PET-OMat-S (machine-learned potential) run on rhombohedral Nb₂TaN₃ [R32], C dopant on a N site, -1% biaxial strain in the (0001) plane, 1/12 doping finished: substitutional energy = 1.45 eV
revPBE run on tetragonal ordered SrHf₀.₅Zr₀.₅O₃ [I4/m], La dopant on a Sr site, 1/8 substitution (remark: doubtful: it includes the strain energy of another functional's geometry) finished: substitutional energy = 0.90 eV
GGA-PBE run on monoclinic Na₉Sb₂P [C2/m], S dopant on a Sb site, 1/4 substitution (remark: doubtful: it includes the strain energy of another functional's geometry) finished: substitutional energy = -0.31 eV
r²SCAN run on orthorhombic In₃Au₂Pd [Cmmm], Ag dopant on a Pd site, 1/6 substitution (remark: doubtful: it includes the strain energy of another functional's geometry) finished: substitutional energy = 0.29 eV